Within ωB97X-D3(BJ), gaseous SiCl2I⁺ (singlet, cation of: dichloroiodosilyl radical) is found to have an ω_harm (mode 1 of 6, numbered by increasing wavenumber) of 134 cm-1, an ω_harm (mode 2 of 6, numbered by increasing wavenumber) of 161 cm-1, an ω_harm (mode 3 of 6, numbered by increasing wavenumber) of 218 cm-1, an ω_harm (mode 4 of 6, numbered by increasing wavenumber) of 354 cm-1, an ω_harm (mode 5 of 6, numbered by increasing wavenumber) of 671 cm-1 and an ω_harm (mode 6 of 6, numbered by increasing wavenumber) of 744 cm-1.
Within r2SCAN + T-matrix and Boltzmann transport, a Cl-on-P substitution in cubic boron phosphide (q = +2, defect density 1×10²⁰ cm⁻³, RTA at 300 K, without phonon-carrier scattering) (remark: this method missed its lab check on dopants that give free carriers) is found to have a 50% accumulation frequency of the lattice thermal conductivity of 3.4 THz and a mean free path below which phonons carry 50% of the heat of 210 nm.
Within transition-state theory on r2SCAN+rVV10, bis(ethylbenzene)molybdenum adsorbed on clean TiN (100) facet (surface cell area 1.16 nm², p = 10 Pa) (remark: not checked against measurements; a structure isn't fully relaxed) is found to have a common logarithm of the fraction of sites occupied by the intact molecule at equilibrium at 250 °C, disregarding reactions of -2.5.
The etch step (*C)3Si(OH) + HF(g) → (*C)2SiF(OH) + *CH (HF breaking the Si-C back bond) on 4H-SiC(0001), with one OH on each top Si atom (0.98 nm² cell) was studied in rev-vdW-DF2//r2SCAN+rVV10 (remark: r2SCAN+rVV10 missed its lab check on barriers; on the hexagonally stacked one of this polytype's two terraces), where its forward barrier from the adsorbed state equals 3.46 eV, its transition state energy ETS referenced to the free reactants equals 2.96 eV and its Ea,rev equals 1.46 eV.
Within HSE06 (partly with r2SCAN force constants) + Boltzmann transport (3- and 4-phonon and isotope scattering), rock-salt magnesium oxide (remark: not checked against measurements) is found to have a lattice contribution to the thermal conductivity at 200 K of 90.2 W/m-K, a lattice contribution to the thermal conductivity at 300 K of 54.9 W/m-K, a lattice contribution to the thermal conductivity at 400 K of 39.2 W/m-K and a lattice contribution to the thermal conductivity at 600 K of 24.1 W/m-K. As measured, it has a thermal conductivity of 34.3 W/(m K) (ceramic, 293 K, 3-7% porosity).
Within transition-state theory on optB88-vdW//r2SCAN+rVV10, the reaction N-H* + MoCl5 → N-MoCl4* + HCl at a full inhibitor layer of butylamine (bound by BuNH2 → C4H11N*; 1.7 per nm²) on amorphous Si3N4 with 4.3 NH2 and 4.3 NH per nm² (1.16 nm² cell, gas at 10 Pa) (remark: not checked against measurements; its edge-sharing tetrahedra may be unusually reactive; one patch of a glass that a learned potential made; the separated products may be too high; the slab has a lower form; with estimated vibrations) is found to have a log10 of the first-order rate constant for desorption of the gaseous product in s⁻¹ at 400 °C of 12.6.
Within CCSD(T)//ωB97X-D3(BJ), gaseous SnF4 (name: tin tetrafluoride) (remark: not checked against measurements) is found to have an ionisation energy (vertical) of 15.66 eV, a first adiabatic ionization energy of 14.36 eV, a vertical EA of 1.42 eV, an adiabatic electron affinity (AEA) of 2.32 eV and an anion VDE of 3.95 eV.
Within r2SCAN+rVV10, a vacuum-separated ZrO₂ (101) slab containing 12 cation planes and constructed from the non-centrosymmetric orthorhombic structure (space group Pca2_1) (c as the polar axis, uptake of 3 H₂O per surface plus transfer of 1 H⁺ from the positive to the negative surface, cell area 37 Å²) (remark: not checked against measurements) is found to have a (d_7,8 − d_bulk)/d_bulk for cation planes numbered from the +P face of -0.1 %, a (d_8,9 − d_bulk)/d_bulk for cation planes numbered from the +P face of 0.0 %, a (d_9,10 − d_bulk)/d_bulk for cation planes numbered from the +P face of 0.3 %, a (d_10,11 − d_bulk)/d_bulk for cation planes numbered from the +P face of -0.3 % and a (d_11,12 − d_bulk)/d_bulk for cation planes numbered from the +P face of -0.7 %.